First-principles data

crystal	symmetry	functional	remark	enthalpy of formation [eV per atom]
Nb4CN3	Pm-3m	DFT (PBE)	doubtful: it includes the strain energy of another functional's geometry	-0.90
WGeSi	#107	SevenNet-l3i5 (machine-learned potential)	-	-0.15
GeSnSeTe	#187	r2SCAN+rVV10	-	-0.13
beta-PdBi	-	revPBE	doubtful: it includes the strain energy of another functional's geometry	-0.27
Zn2Mg3O5	#71	rSCAN	doubtful: it includes the strain energy of another functional's geometry	-2.46
Ta4AsBr	P4mm	DFT (PBE)	-	-0.20
AgCr4NaO8	#59	PBE+U	-	-1.94
Ge2Sc2Te5	#8	PET-OMat-S (machine-learned potential)	-	-0.68